Calculated properties

Calculations on MnFeO3 (Pnma) with r2SCAN meta-GGA yield a heat of formation of -1.85 eV atom⁻¹.
With r2SCAN+U, we obtain for CrTiCl2F4 (C2/c) a heat of formation of -2.78 eV atom⁻¹.
With DFT (PBE), we obtain for TiTa2Os2 (R-3m) a heat of formation of -0.45 eV atom⁻¹.
Calculations on TlNO2 (thallium nitrite) (Cmc2_1) with r2SCAN meta-GGA yield a heat of formation of -0.43 eV atom⁻¹. As measured, TlNO2 (cubic, Pm-3m) has a formation enthalpy of -142 kJ/mol (298 K).